Within DFT-LDA, perovskite BaSnO3 ((001) film at +2% biaxial strain, space group Fmmm, pseudocubic axes a ≤ b, single domain at 0 K and fixed strain) (remark: not checked against measurements; its symmetry isn't settled) is found to have an orientationally averaged static dielectric constant of 22.0, a static relative permittivity along the film normal of 18.6, a static k-value in the a direction of 23.2, a static relative permittivity along the b axis of 24.3 and a total (ionic + electronic) dielectric constant in the c direction of 18.6. An In atom (neighbours O at 2.09, 2.10, 2.19, 2.20 and 2.22 Å; nearest metal Zn at 3.25 Å; 3.51 Å from the defect) at an O vacancy (charge +1; the missing O was bonded to 3 Ga; nearest metals Ga at 1.8 Å, Ga at 2.0 Å, Ga at 2.4 Å, Ga at 2.8 Å and Zn at 3.4 Å) in a-InGaZnO4 obtained at a quenching rate of 3 K ps⁻¹ was studied in r2SCAN meta-GGA (remark: not checked against measurements; a learned potential made the glass; this method's Ga and In couplings were 30 to 70% too small in two measured radicals; the isotropic part lacks core polarization; this form is never the stable one in HSE06), where its Fermi contact term for ¹¹⁵In equals -27.9 MHz, its principal hyperfine parameter Aii of ¹¹⁵In (smallest in magnitude) equals -27.4 MHz, its principal value of A(¹¹⁵In) with the second-largest magnitude equals -27.8 MHz and its principal hyperfine parameter Aii of ¹¹⁵In (largest in magnitude) equals -28.6 MHz. The reaction RuO4 → RuO3* + O* at a full inhibitor layer of methanesulfonic acid (bound by MeSO3H → CH3SO3* + ½ H2; 5.7 per nm²) on clean Ru(0001) surface (1.57 nm² surface unit cell) was studied in r²SCAN+rVV10 (remark: not checked against measurements; includes a rearrangement of the surface; the inhibitors move aside, over an unknown barrier; the top may be a constrained point on the way into the layer), where its ETS − E(separated reactants) equals 0.41 eV and its inhibitor-induced shift in transition-state energy (inhibited minus uninhibited surface, each at its best site) equals 5.67 eV. Within rev-vdW-DF2 on r²SCAN+rVV10 geometries, one Ar atom in ordinary-density a-SiO2 constructed with a bond-switching algorithm (at one supercell's bottleneck, ringed by 12 Si and 12 O atoms and centred 2.53 Å from the nearest atom of the empty host, with a closest Ar–O contact of 2.74 Å) (remark: the same calculation in r2SCAN+rVV10 missed its lab check on average over such films; the glass is a bond-switching model) is found to have a permeation barrier (highest point on the lowest-barrier path through the glass, relative to the free gas) of 0.47 eV and an activation energy for diffusion, from the most stable site to the top of the easiest path through the glass of 0.70 eV. an adatom of H on the S face on free-standing monolayer MoSSe (Janus 2H) was studied in r²SCAN+rVV10 (remark: not checked against measurements), where its binding energy of the free neutral atom to the sheet (positive if bound) equals 0.83 eV. Fe on Ga's site next to a vacancy of Ga in wurtzite GaN [P63mc] (charge -3, spin 5/2, about C1 symmetry, nucleus: Ga with 4 N at 1.85 to 1.99 Å, 3.14 Å from the atom with the most spin) was studied in DD-PBE0 on HSE06 geometries, where its nuclear quadrupole coupling constant (NQCC) of gallium-69 equals -26.3 MHz and its local spin population from Voronoi analysis equals 0.023 electrons. An interstitial N atom in IrSi [#62] (ground-state configuration, N adjacent to 1 Si and 3 Ir, for NH3 reacting to give dissolved N and free H2) was studied in r2SCAN meta-GGA (remark: not checked against measurements), where its E_sol (no ZPE) equals 2.75 eV and its zero-point-corrected energy of solution ΔE_sol equals 2.35 eV. gaseous GaH3(thf) (name: trihydrido(tetrahydrofuran)gallium) was studied in ωB97M-V//ωB97X-D3(BJ) (remark: not checked against measurements; the ion is at best metastable; a dipole-bound anion wouldn't show in this basis), where its EA (adiabatic, anion made up of loosely associated fragments) equals -0.16 eV. Within HSE06-D3(BJ)//r²SCAN+rVV10, the reaction Al* + 3 F* → Al vacancy + AlF3(g) at a top Al atom (originally bonded to 6 F) on 6-coordinate surface site on α-AlF3(01-12) (surface unit cell of 1.92 nm²) (remark: not checked against measurements) is found to have a desorption energy of the etching product of 5.30 eV. Within GGA-PBEsol, TiO2:Al (rutile, 2 Al_Ti + 1 V_O in 16 f.u.) (film orientation: (110), strain: 50% of that for lattice match to IrO2, configuration: lowest-energy found, space group: Cm, axes: ideal rutile (a ≤ b)) (remark: not checked against measurements; the rutile cell can't hold a distortion that may lower it; for one orientation of the dopants) is found to have a lattice constant a of 4.524 angstrom, a b-axis length of 4.524 angstrom, a lattice parameter c of 3.044 angstrom, a unit-cell volume per formula unit (V/Z) of 31.15 Å3 and a largest absolute difference between a cell angle and 90° of 1.1 deg. Within ωB97M(2) with measured sublimation enthalpies, the reaction Ir(Me-amd)(CO)2(g) + 1/2 H2O2(g) → Ir(s) + CH3NC(CH3)NCH2(g) + 2 CO(g) + H2O(g) (Me-amd: N,N'-dimethylacetamidinate) (remark: the same calculation in ωB97M-V missed its lab check) is found to have a ΔrH(298 K) of 0.71 eV. Within a mean-field microkinetic model on RPBE//rev-vdW-DF2 (worse than guessing on published processes), thermal ALD of TiSi2 on Si-terminated C54-TiSi2(111) from Ti(N(CH3)2)2Cl2, then SiHCl3, then H2 (doses: 10 Pa for 2 s then 100 Pa for 10 s then 100 Pa for 10 s, with 5 s purges) (remark: this model missed its lab check; growth from the precursor alone may be false; the model has no sink for the precursor's carbon, so any that stays limits growth; saturation is unsure, as dense layers rebuild the surface; no growth of TiSi2; that may be false, as this functional puts deposition too far uphill; not yet steady) is found to have a net Si growth per cycle at 300 °C of -0.0081 atoms/nm², a net Ti growth per cycle at 300 °C of 0.00 atoms/nm², a net Si growth per cycle at 400 °C of 0.00 atoms/nm² and a net Ti growth per cycle at 400 °C of -0.0095 atoms/nm². Within DD-r²SCAN, Zr at the La position in hexagonal La2O3 (lowest-energy structure taken separately for each charge) (remark: not checked against measurements) is found to have an algebraically smallest eigenvalue of Pij, the elastic dipole tensor, in the +1 charge state with EF at the valence-band edge (positive if the crystal expands) of -11.4 eV, an intermediate principal value of the elastic dipole tensor (positive = expansive) for charge state +1, Fermi level at the VBM of -9.3 eV and a largest elastic dipole eigenvalue at charge +1, Fermi energy at the valence-band maximum (positive if the lattice expands) of -4.6 eV. the aqueous cleavage of the Si-C bond of SiF3-CH3 (a cluster model of a low-k organosilicate) by HF (6 further explicit waters, etchant at 1 mol/L, associative path) was studied in ωB97M-V/SMD//B3LYP-D4 (remark: this method missed its lab check), where its Gibbs energy ΔG of the post-reactive complex relative to the reactants at infinite separation (25 °C) equals -81.4 kJ/mol. Within r²SCAN-D4//ωB97X-D3(BJ), the gas-phase dissociative ionization e⁻ + InCl3(PMe3) → InCl2(PMe3)⁺ + Cl + 2 e⁻ (remark: not checked against measurements) is found to have a thermodynamic threshold energy at 0 K of 10.36 eV. A hydroxyl's O at interstitial H (charge -1; with two electrons trapped on metals) in amorphous oxide with a metal composition of In:Ga:Zn = 1:1:4 was studied in HSE06 on r²SCAN geometries (remark: such values missed their lab check; a learned potential made the glass; most sites may ionize in a larger cell; some sites aren't minima in HSE06; some sites include a lasting rearrangement of the glass; most sites are probably less stable than at charge +1), where its ¹⁷O C_Q magnitude (mean of 16 sites) equals 5.39 MHz, its smallest absolute ¹⁷O NQCC (C_Q) of 16 oxygen sites equals 3.43 MHz, its highest absolute value of C_Q(¹⁷O) across 16 sites equals 6.84 MHz and its ¹⁷O NQCC (C_Q) magnitude scatter (1σ, N = 16 sites) equals 0.88 MHz. one Rh atom on free-standing monolayer 1T-SnS2 with one S vacancy in the upper face (where it lands from above, in a periodic sheet of 47 atoms) was studied in r²SCAN+rVV10, where its highest occupied level relative to vacuum on the atom side equals -6.35 eV and its ε_LUMO relative to E_vac on the atom's side equals -5.71 eV. An O atom (neighbours Ga at 1.79 Å (which has 4 O), In at 2.09 Å (5 O), In at 2.13 Å (5 O); 2.31 Å from the defect) at an O vacancy holding one H (charge +1; as H on metal; the missing O was bonded to 2 In, 1 Ga and 1 Zn; nearest metals Zn at 1.9 Å, In at 2.2 Å, Ga at 2.4 Å, In at 2.6 Å and Zn at 3.1 Å) in amorphous In-Ga-Zn oxide (In:Ga:Zn = 2:1:2) was studied in HSE06 ΔSCF on r²SCAN geometries (remark: not checked against measurements; a learned potential made the glass; without the cell's charged background, about 0.2 eV higher per unit of positive charge), where its ΔBE(O 1s) relative to the O mean in the defect-free film equals 0.40 eV. Within HSE06 hybrid DFT, an interstitial Mg atom in yttrium aluminum garnet (Al5O12Y3) (remark: a lower state may be missing; this method missed its lab check on levels) is found to have a zero-phonon line energy E_ZPL for capture of a hole by the defect with charge +1 of 5.63 eV, a relaxation energy for hole capture in charge state +1 of 0.96 eV, a mean phonon energy of the q → q + 1 hole-capture transition with q = +1 of 61 meV, a Huang–Rhys factor (lower bound) for hole capture in the +1 charge state of 15.6, a classical activation barrier to radiationless hole capture at a centre of charge +1 of 5.73 eV and a luminescence peak if a centre of charge +1 captures a hole radiatively of 4.68 eV. The etch step (*N)3Si(NH2) + HF(g) + HF(g) → (*N)2SiF(NH2) + *NH + HF(g) (HF breaking the Si-N back bond, with a second HF as the proton's relay) on β-Si3N4(10-10) with NH2 and NH coverages of 4.5 and 4.5 nm⁻² (1.32 nm² supercell) was studied in HSE06-D3(BJ)//r²SCAN+rVV10 (remark: the saddle covers only a later part of the step), where its calculated thin-slab band gap including surface states at the transition state equals 4.78 eV. Na at the In position in zinc-blende InP [#216] (-2 charge state, 1 × 10²⁰ defects per cm³, excluding phonon scattering by free carriers) was studied in r²SCAN + T-matrix and Boltzmann transport (remark: this method missed its lab check on dopants that give free carriers), where its κL (300 K, defect mass perturbation only) equals 34.9 W/m-K. Within PBEsol on r²SCAN geometries, the I2 stacking fault on (0001) in CdSe [P63mc] is found to have a fault energy per unit area of -3.0 mJ/m². Within r2SCAN meta-GGA, a Ga atom (neighbours O at 1.85, 1.85 and 1.89 Å; nearest metal Ga at 2.96 Å; 1.71 Å from the defect) with the most spin in its sphere at an O vacancy (charge +1; the missing O was bonded to 1 In and 2 Ga; nearest metals Ga at 1.7 Å, Ga at 2.2 Å, In at 2.5 Å, Ga at 3.1 Å and Ga at 3.4 Å) in amorphous oxide with a metal composition of In:Ga:Zn = 1:4:1 (remark: a learned potential made the glass; this form is never the stable one in HSE06) is found to have a s-projected atomic spin population (PAW sphere) of 0.132 electrons, a spin-up minus spin-down p occupancy of the atom's PAW sphere of 0.118 electrons and a d component of the site-projected spin magnetisation (PAW sphere) of 0.008 electrons. aqueous-phase Si–C bond cleavage by H2O in Si(OH)2F-CH2SiH3 (SiC or SiCO cluster model) (neat H₂O, associative path, 3 added explicit H₂O) was studied in PBE0-D3(BJ)/SMD//B3LYP-D4 (remark: this method missed its lab check), where its activation free energy at 25 °C (largest rise from the reactants or any earlier minimum) equals 165.7 kJ/mol and its lg(k/s⁻¹) per bond from Eyring theory in pure H2O at 25 °C equals -16.2.